Computed values

trigonal Sn$_{2}$GaTi$_{6}$ (P31m), neutral interstitial H (H$_{\mathrm{i}}$), calculated in a cell of 27 atoms by GGA-PBEsol -> near-Fermi-level density of states (DOS, window half-width ≈ 0.4 eV) 0.874 states/eV per atom
orthorhombic GaInBP$_{3}$ (Imm2), neutral Ga-on-P antisite defect (GaP) (next to 2 B), 30-atom cell, μ$_{i}$ = μ$_{i}$(pure element) by r²SCAN -> defect formation enthalpy ΔH$_{f}$ 0.7 eV
monoclinic GaIn$_{2}$Sc$_{5}$N$_{8}$ (Cm), neutral In vacancy (VIn) (site 2 of 2), calculated in a cell of 32 atoms by GGA-PBEsol (remark: doubtful: the moment doesn't fit the electron count, so bands are partly filled on this k-mesh) -> total magnetization of the cell 0.551 Bohr magnetons, max. atomic spin moment m$_{s}$ 0.095 Bohr magnetons
rhombohedral In$_{8}$Se$_{7}$S (R3m) by MACE-MPA-0+D3(BJ) (machine-learned potential) -> incompressibility 30 GPa
Ir3Si, (101) film, about 11 Å thick by OFR2 -> near-Fermi-level density of states (DOS, window half-width ≈ 0.2 eV) 0.766 states/eV per atom
tetragonal ZnPt$_{2}$Sc (I$\bar{4}$m2), neutral Pt-on-Sc antisite defect (PtSc), calculated in a cell of 36 atoms by GGA-PBEsol -> near-Fermi-level density of states (DOS, window half-width ≈ 0.4 eV) 0.410 states/eV per atom
W3MoCu2Al10 (P4/mmm), neutral W vacancy (next to 8 Al and 4 Cu), 32-atom cell by r²SCAN -> mean outward relaxation of the nearest neighbours around the defect -0.039 Å, largest displacement of a host atom 0.134 Å
KAuTe2 (P4/mbm) by PET-OMAD-S (machine-learned potential) -> enthalpy of formation -0.4 eV atom⁻¹
orthorhombic Ru$_{3}$TiSc$_{2}$Si$_{3}$ (Amm2), (010)-oriented surface, t$_{film}$ = 11.6 Å by HSE12 -> E$_{vac}$ − E$_{F}$ 3.9 eV
trigonal In$_{5}$CuAg$_{8}$ (P3m1), Zn substituting for Ag (ZnAg) (site 6 of 8), doped with 12.5% zinc by r²SCAN -> near-Fermi-level density of states (DOS, window half-width ≈ 0.4 eV) 0.319 states/eV per atom
tetragonal RuCs$_{4}$O$_{4}$ (I4/m), (001)-oriented surface, t$_{film}$ = 5.9 Å by HSE (remark: not the ground state) -> valence band maximum below the vacuum level 2.7 eV
In7GaSe6S2 (P1) by GW (G₀W₀@r2SCAN) -> calculated max. energy gap near E$_{F}$ 1.438 eV, calculated electronic gap between occupied and empty levels 1.438 eV
cubic IrPTe (P2$_{1}$3), (001)-oriented surface, t$_{film}$ = 15.1 Å by GGA-PBEsol -> E$_{vac}$ − E$_{CBM}$ 4.7 eV
MgZr2Rh (P4mm) by PET-OMAD-S (machine-learned potential) -> arithmetic mean of the Voigt and Reuss shear moduli 46.44 GPa, E$_{VRH}$ 118.5 GPa, stiffness matrix element C11 155.6 GPa, stiffness matrix element C12 73.05 GPa, stiffness matrix element C13 61.51 GPa, stiffness matrix element C33 106.6 GPa
tetragonal InAu$_{3}$Sb$_{2}$ (I4/mmm) by r2SCAN+D3(BJ) -> near-Fermi-level density of states (DOS, window half-width ≈ 0.2 eV) 0.389 states/eV per atom
cubic PtCa$_{3}$Sr (Pm$\bar{3}$m), neutral Sr-on-Pt antisite defect (SrPt), calculated in a cell of 40 atoms by GAM -> near-Fermi-level density of states (DOS, window half-width ≈ 0.4 eV) 0.720 states/eV per atom